DFT results

crystal  space group  theory  average electron effective mass [m0]
rhombohedral scandium aluminate (ScAlO3)  R3c  PBE  3.26
monoclinic Y2Sc3InAl2N8  Pm  vdW-DF  0.36
monoclinic CaY2Se4  P2/m  PBEsol  0.39
orthorhombic Cd4S3Te  Pmm2  WC  0.09